When the Se(Sb)× defect (next to 1 Se and 5 Te) in a sheet of BiSbTe2Se (20-atom simulation cell) is calculated with r²SCAN (remark: doubtful), the work function is 5.29 eV.
We ran GGA-PBEsol on Cs2Sb(100) [No. 62] (16.0-Å-thick slab) and found that its electron affinity is 1.34 eV.
We ran GGA-PBEsol on the (110) surface of Ba2ZnSn [Fm-3m] (5.8 Å film) and found that its surface energy is 0.49 J/m2.
We ran HSEsol on the Mn(Co) defect (next to 5 Co and 8 Fe) in Fe6Co4PdNi [No. 99] (with 25% manganese) and found that its density of states within about 0.4 eV of the Fermi level is 0.316 states/eV per atom, its spin polarisation near the Fermi level is -32.64 %, its net spin moment of the cell is 29.25 μB and its largest spin moment on one atom is 3.781 μB.
We ran r²SCAN+rVV10 on Ti2Ni3(001) [No. 63] (8.5-Å-thick slab) and found that its work function is 4.42 eV.
We ran HSE on the V(Ca)× defect (11-fold site) in Ca9In4N [No. 2] (28-atom simulation cell) and found that its density of states within about 0.4 eV of the Fermi level is 0.472 states/eV per atom.
When the N(O) defect (next to 4 La) in La2Ir2O7 [No. 227] (1/28 substitution) is calculated with r²SCAN, the lattice constant a is 10.49 Å, the mean distance from the doped site to its 4 nearest neighbours is 2.240 Å and the change in volume per atom is 0.118 %.
When the (10-10) surface of WTi2O6 [P-31m] (4.3 Å film) is calculated with r²SCAN, the density of states within about 0.2 eV of the Fermi level is 0.252 states/eV per atom, the spin polarisation near the Fermi level is 91.45 % and the largest spin moment on one atom is 0.542 μB.